Computed values

| Crystal | Symmetry | Theory | D(E) averaged from about 0.4 eV below to about 0.4 eV above E_F [states/eV per atom] |
|---|---|---|---|
| W2C | P-31m | r²SCAN | 0.527 |